Calculated properties

rutile SnO₂, Hg_Sn center, charge +1, spin 1/2, about C2h symmetry, nucleus: Sn with 6 O at 2.04 to 2.13 Å, 3.88 Å from the atom with the most spin, mean of 2 alike; PBEsol on HSE06 geometries (remark: the isotropic part lacks core polarization); isotropic ¹¹⁹Sn hyperfine coupling constant A_iso 15.3 MHz; anisotropic part (A∥ − a)/2 of the ¹¹⁹Sn hyperfine interaction -0.81 MHz